When In3SnBi in P21/m is calculated with DFT-HSE06 (remark: doubtful: it includes the strain energy of another functional's geometry), the enthalpy of formation is 0.04 eV per atom.

We ran r²SCAN+D3(BJ)-ATM+SOC on AlCu2N2ScSr2 in Imma (remark: doubtful: it includes the strain energy of another functional's geometry) and found that its enthalpy of formation is -0.59 eV per atom.

We ran r²SCAN+rVV10 on AlF6NaTl2 in Fm-3m and found that its enthalpy of formation is -3.02 eV per atom.

When Al2B3P4As in R3m is calculated with DFT-PBEsol, the enthalpy of formation is -0.19 eV per atom.